We ran PBE0-D3(BJ)/SMD//B3LYP-D4 on the hydrolysis of the Si–O bond of Si(OCH2CH3)3-OCH2CH3 in aqueous solution (3 further explicit waters, in pure water, associative path) (remark: this method missed its lab check; in ωB97M-V/SMD it lies below a neighboring minimum, so is no barrier from that side) and found that its ΔG(separated reactants → TS2) at 25 °C with 2 H transfers in TS2 is 91.1 kJ mol⁻¹ and its Gibbs energy ΔG at 25 °C of the third TS referenced to the separated reactants (Si–O bond rupture accompanied by 2 hydrogen transfers) is 91.6 kJ mol⁻¹.

We ran ωB97M-V//r2SCAN+rVV10 on HfCl4 adsorbed on a full inhibitor layer of acetic acid (bound by AcOH + OH* → C2H3O2* + H2O; 3.4 per nm²) on a-SiO2 slab with 4.1 surface OH per nm² (1.45 nm² cell) (remark: not checked against measurements; one patch of a glass that a learned potential made; the slab has a lower form) and found that its E_ads of the molecule (negative = bound) is -1.45 eV.

When a substitutional fluorine impurity (F_O) in amorphous In-Ga-Zn-O of composition In:Ga:Zn = 2:1:2 (at an O site originally bonded to Zn at 2.01 Å, In at 2.08 Å, In at 2.19 Å, In at 2.24 Å, Fermi level at the conduction band minimum, against ½F2 and ½O2) is calculated with DFT-r2SCAN (remark: a learned potential made the glass; not checked against measurements; one site in one model; the ion has left its site, so it's more like an interstitial near a neutral vacancy), the energy required to form the defect in charge state -1 is 0.80 eV.

We ran r2SCAN+rVV10 on the etch step *Co + *Br → CoBr(g) (the Co is an adatom, and takes Br from the terrace) on Co(0001) with a terrace Br coverage of 1.2 nm⁻² (0.84 nm² cell) and found that its Bader charge of the reacting Br atom in the activated complex is -0.50 e.

When gas-phase bond cleavage in Mo(SiH3)F5⁻ yielding Mo(SiH3)F4 + F⁻ is calculated with ωB97M-V//ωB97X-D3(BJ) (remark: not checked against measurements), the dissociation energy D_0 is 3.78 eV.

When an In atom (neighbours O at 2.10, 2.20, 2.23, 2.24 and 2.41 Å; H at 1.80 Å; nearest metal Zn at 3.09 Å; 1.8 Å from the defect) at an O vacancy holding one H (charge -1; as H on metal; the missing O was bonded to 3 In and 1 Ga; nearest metals Ga at 1.5 Å, Zn at 1.9 Å, Ga at 2.2 Å, Zn at 3.2 Å and Ga at 3.3 Å) in amorphous InGaZnO4 is calculated with HSE06 on r2SCAN geometries (remark: such values missed their lab check, which had only other elements; a learned potential made the glass; metals trap two of the electrons, and in HSE06 such forms are almost never as stable as charge +1), the C_Q(¹¹⁵In) is -302 MHz and the EFG asymmetry parameter η is 0.73.

When Au cluster with 6 atoms on Ru(0001) (lowest form found, unreacted with the surface) is calculated with RPBE (remark: the same calculation in r2SCAN+rVV10 missed its lab check; a larger cell may hold a lower, longer shape), the energy gain per atom on clustering of isolated adatoms (positive if clustering is favourable) is 0.00 eV, the E_(N−1) + E1 − EN (adsorbed clusters and isolated adatom) is 0.04 eV, the energy per atom above the bulk-metal reference is -0.30 eV, the cluster binding energy per atom with respect to atoms in vacuum (> 0 if bound) is 2.75 eV, the fragmentation energy into adsorbed clusters of 4 and 2 atoms is 0.03 eV and the fragmentation energy into adsorbed clusters of 3 and 3 atoms is -0.09 eV.

We ran ωB97X-D3(BJ) on the TS for the homogeneous vapor-phase exchange of ligands that converts AlF3 and SiH2I2 into AlF2I and SiH2FI (singlet path) and found that its interatomic distance R(Si-F) of the incipient bond is 1.85 angstrom and its Mayer bond order of the developing silicon–fluorine bond is 0.55.

We ran r2SCAN+rVV10 on one NH3 molecule in B- and P-doped silica glass with B:P:Si = 3:2:14 (simulated as Si28B6P4O75) (at one cell's bottleneck, in a ring of 8 Si, 1 B, 2 P and 11 O atoms, centred 2.25 Å from the nearest atom of the undisturbed glass, closest contact H to O 2.10 Å, at the transition state) (remark: the glass is a bond-switching model; the barrier is only a lower bound for its path; a lower path may be missing) and found that its net AIM charge on the molecule is 0.02 e, its longest intramolecular bond length is 1.017 angstrom, its maximum host-atom displacement is 0.57 angstrom and its deformation energy of the glass is 0.18 eV.

We ran non-spin-polarized r2SCAN+rVV10//rev-vdW-DF2 on the reaction cyclo[CH(SiH2)CHCHCHCH]* → (Cp)* + SiH2* on CoSi(100) (remark: the same calculation in rev-vdW-DF2 missed its lab check; these minima needn't be the lowest) and found that its Ea,fwd (from the adjacent pre-TS minimum) is 0.568 eV and its ETS − E(local minimum just after the TS) is 0.237 eV.

When the removal of one surface atom as AlH3(g) on initially bare Al(100), after adsorbing 3.1 H per nm² (1.27 nm² cell) is calculated with r2SCAN+rVV10 (remark: not checked against measurements; an upper bound), the lowest-energy removal cost among the sites examined, any ligands taken off the surface is 2.12 eV.

When substitutional Cd on the Hf site in monoclinic HfO2 (P2_1/c) (net spin 0 μB at charge 0 and 1 μB at charge -1) is calculated with HISS (remark: one charge is never the lowest (negative U); this method missed its lab check), the trap level Et − Ev (0/−) is 2.03 eV and the trap depth Ec − Et (0/−) is 4.54 eV.

We ran HSE06 on r2SCAN geometries on an In atom (bonded to 5 O; 3.44 Å from the defect) at an O vacancy holding one H (charge -1; as H on metal; the missing O was bonded to 2 In and 1 Ga; nearest metals In at 1.7 Å, In at 1.8 Å, In at 2.1 Å, In at 3.0 Å and In at 3.6 Å) in amorphous In-Ga-Zn-O (In:Ga:Zn = 4:1:1) (remark: such values missed their lab check, which had only other elements; a learned potential made the glass; it may ionize in a larger cell; metals trap two of the electrons, and in HSE06 such forms are almost never as stable as charge +1) and found that its C_Q(¹¹⁵In) is 282 MHz.

When CrSi2-type NbGe2 (r2SCAN structure) is calculated with r2SCAN + SOC, the a-axis ρ₀λ figure of merit in the constant-mean-free-path approximation is 17.5 ×10⁻¹⁶ Ω m², the ρλ along the c axis at constant λ is 18.7 ×10⁻¹⁶ Ω m² and the ρλ product (constant mean free path, from the direction-averaged conductivity) is 17.9 ×10⁻¹⁶ Ω m².

We ran r2SCAN+rVV10//rev-vdW-DF2 on Rh(211): cyclo[CH2CH2CH2CH2CH2CH2CHCH]* → cyclo[CH2CH2CH2CHCH2CH2CHCH]* + H* (remark: the same calculation in rev-vdW-DF2 missed its lab check; the slab's lower magnetic state isn't used) and found that its forward barrier Ea,fwd, referenced to the adsorbed reactant is 0.57 eV and its Ea,app (from the gas-phase reactant) is -1.87 eV.

We ran ωB97M-V//ωB97X-D3(BJ) on the gas-phase dissociative electron attachment e⁻ + Rh(CNMe) → Rh⁻ + CNMe (CNMe: methyl isocyanide) (remark: not checked against measurements; an atom's spin-orbit lowering may be too small) and found that its thermochemical threshold Eth(0 K) is 1.11 eV.